Calculated properties

compound  space group  method  remark  result
CuAl5Se8  C2  DFT (r2SCAN)  -  one-dimensional r.m.s. amplitude of vibration of copper atoms at 0 K 0.054 Å; one-dimensional r.m.s. amplitude of vibration of aluminum atoms at 0 K 0.053 Å; one-dimensional r.m.s. amplitude of vibration of selenium atoms at 0 K 0.044 Å
Ag₂WS₄  P-42m, No. 111  r2SCAN and r2SCAN+rVV10  signs depend on the cell's orientation  electronic part of the linear electro-optic coefficient r41 -0.82 pm/V; electronic part of the linear electro-optic coefficient r63 -0.66 pm/V
YZn₃Si  I4mm, No. 107  DFT (r2SCAN)  -  Tc assuming an effective Coulomb repulsion μ* of 0.10 0.00 K; Tc assuming an effective Coulomb repulsion μ* of 0.16 0.00 K
CaBiF₅  P2₁/c, No. 14  DFT (r2SCAN)  has imaginary modes; without LO-TO splitting  maximum zone-center phonon frequency (no LO-TO splitting) 479 1/cm